Q: What does PBEsol give for Al3PAs2 (Imm2) (remark: doubtful)?
A: The effective mass of electrons is 0.31 m0.

Task: estimate the PBEsol result for SrPbC4N4S4 (C2).
Answer: effective mass of electrons 0.83 m0

Q: What does r²SCAN give for Ag2HgSiS4 (Pmn21)?
A: The effective mass of electrons is 0.20 m0.

Q: What does LDA give for Sc2InAlN4 (Pm)?
A: The effective mass of electrons is 0.26 m0.

Q: What does r²SCAN give for Li2CdGeBr6 (R3)?
A: The effective mass of electrons is 0.94 m0.

Q: What does rVV10 give for W2Mo2Se5Te3 (P3m1)?
A: The effective mass of electrons is 0.80 m0.

Task: estimate the AM05 result for Ca4Sc2Ga4O13 (I-42m).
Answer: effective mass of electrons 0.48 m0

Task: estimate the PBEsol result for AlGa2PO7 (Cm).
Answer: effective mass of electrons 0.38 m0

Task: estimate the PBEsol result for Cu2InGaS4 (I-42m) (remark: doubtful: the gap is so narrow that the bands may be inverted).
Answer: effective mass of electrons 0.06 m0

Task: estimate the vdW-DF-cx result for BaGaNbO5 (C2/c).
Answer: effective mass of electrons 0.94 m0

Task: estimate the optPBE-vdW result for AlGeTe3 (P-31m).
Answer: effective mass of electrons 0.10 m0

Task: estimate the PBEsol result for Rb2KTlI4 (P2/m) (remark: doubtful).
Answer: effective mass of electrons 0.48 m0

Task: estimate the PBEsol result for Al4PAsSb2 (Pmm2) (remark: doubtful).
Answer: effective mass of electrons 0.31 m0

Q: What does PBEsol give for InGaAlN3 (P63mc)?
A: The effective mass of electrons is 0.14 m0.

Q: What does r²SCAN give for Ba2InRh3O8 (R3m)?
A: The effective mass of electrons is 1.98 m0.

Task: estimate the r²SCAN result for Sr3CaS4 (P4/mmm) (remark: doubtful).
Answer: effective mass of electrons 0.42 m0

Q: What does HISS give for In2GaAlSb3As (P1) (remark: doubtful)?
A: The effective mass of electrons is 0.15 m0.

Task: estimate the LDA result for Rb2KTlBr4 (P2/m).
Answer: effective mass of electrons 0.51 m0

Task: estimate the rVV10 result for AsSBr (P-1).
Answer: effective mass of electrons 0.33 m0

Task: estimate the rMS-RPBEl result for Ag2CdSiSe4 (I-42m).
Answer: effective mass of electrons 0.10 m0

Task: estimate the PBEsol+U+D3(BJ) result for Mg2BiSbO6 (R-3).
Answer: effective mass of electrons 0.82 m0

Task: estimate the PBEsol result for HfSnGe2O8 (Cmm2).
Answer: effective mass of electrons 0.27 m0

Q: What does HSE06+D3(BJ) give for LaYO2BrI (Imm2)?
A: The effective mass of electrons is 0.60 m0.

Q: What does PBEsol give for BeCd2ZnS4 (R3m)?
A: The effective mass of electrons is 0.18 m0.

Task: estimate the PBEsol result for ScAlPAs (P3m1).
Answer: effective mass of electrons 0.69 m0

Q: What does HSE06 give for Cu2Ga2SSe3 (C2)?
A: The effective mass of electrons is 0.14 m0.

Task: estimate the LDA result for LiAlC (F-43m).
Answer: effective mass of electrons 0.27 m0

Task: estimate the HSE06 result for In4Al3P6As (R3m).
Answer: effective mass of electrons 0.38 m0

Q: What does rVV10 give for YHBr2 (P63/mmc)?
A: The effective mass of electrons is 0.95 m0.

Task: estimate the HSE06 result for SnHg2ZnTe4 (P3m1).
Answer: effective mass of electrons 0.10 m0

Q: What does MS2 give for SrPtH4 (Immm)?
A: The effective mass of electrons is 0.29 m0.

Task: estimate the LDA result for ScGaAlN3 (P-3m1).
Answer: effective mass of electrons 0.35 m0